DFT results

formula  space group  case  method  remark  electron affinity χ [eV]
As2Zn  P43212  (001) face, slab thickness = 9.7 Å  HSEsol  -  3.4
CaO6SrTi2  I-42m  (100) face, slab thickness = 10.8 Å  PBEsol  -  3.7
Cs2OsO2F4  C2/m  (010) surface, 6.3 Å film  r²SCAN  -  3.3
Br2Cl4Cs2Te  I4/mmm  (101) face, slab thickness = 12.2 Å  WC  -  3.5
Pb4Se5Sn  C2/m  (100) face, slab thickness = 6.2 Å  HSE06  -  3.8
Ba2CdP2  Cmc21  (110) face, slab thickness = 12.9 Å  PBEsol  -  1.8
GaIn3N5Sc  Imm2  (100) face, slab thickness = 6.9 Å  HSE06  doubtful: the cells may differ in a second way, such as a distortion that only some of them made, so their differences needn't come from the stated change  4.1
BaBi2Li4  R-3m  (10-10) face, slab thickness = 7.0 Å  HSE12  doubtful: the cells may differ in a second way, such as a distortion that only some of them made, so their differences needn't come from the stated change  2.8
Sr2CuO2Br  R-3m  (11-20) surface, 8.0 Å film  SG4  -  1.6
Br6Cs2HgPt  I4/mmm  (100) face, slab thickness = 3.9 Å  HSE06  -  3.8
BaSr2Fe2O6  I4/mmm  (101) surface, 7.6 Å film  r²SCAN  not the ground state  3.0
LuNaSe2  R-3m  (11-20) face, slab thickness = 8.0 Å  PBEsol  -  2.9
Al3As2InN2  P3m1  (11-20) face, slab thickness = 7.3 Å  r²SCAN  -  4.3
In3ScSe6Y2  C2/m  (010) face, slab thickness = 18.0 Å  LDA  -  3.4
HfSe3Sn  P21/m  ultrathin sheet, 1-layer slab  N12-SX  -  4.5
Rb4SeTe  R-3m  (11-20) face, slab thickness = 11.6 Å  LDA  -  2.3
Sc2S2Te  Immm  (010) surface, 12.6 Å film  LDA  -  4.6
KNa2P  Fm-3m  (110) face, slab thickness = 12.7 Å  HSE12s  -  2.3
NbO4V  P-421m  (100) face, slab thickness = 7.0 Å  vdW-DF  -  4.9
GdVO4  I41/a  (001) surface, 8.5 Å film  HSE12s  -  3.9
Sc3InN4  Pmmn  (010) surface, 11.3 Å film  LDA  -  3.4
AsGa3InN3  Cm  (010) face, slab thickness = 7.0 Å  optB88-vdW  -  4.7
arsenopyrite-type RhP2  P21/c  (100) surface, 15.8 Å film  optB88-vdW  -  5.3
InGaTe3  P21/c  (010) surface, 8.1 Å film  r²SCAN  -  4.3
RbY2TlS4  P-6m2  (11-20) surface, 8.0 Å film  HSE06  -  1.7
Al6AsSb5  C2  (100) face, slab thickness = 6.4 Å  TPSS  -  4.9
STeW  -  neutral Te_W defect (12-fold site) in a sheet, 36-atom supercell  PBEsol  doubtful: the cell isn't fully relaxed  4.6
Au2BrCs3  P4/mmm  (110) face, slab thickness = 11.9 Å  PBEsol  -  1.9
Cu2GeHgS3Te  Cm  (010) face, slab thickness = 7.9 Å  HISS+SOC  -  4.0
As2O3  -  Si_As defect (site 2 of 2) in a sheet, 1-in-8 replacement  LDA  doubtful  3.6
GaInSTe  R3m  ultrathin sheet, 2-layer stack  LDA  doubtful  5.4
FrPbSb  C2/m  (110) surface, 8.6 Å film  HSE06  -  2.9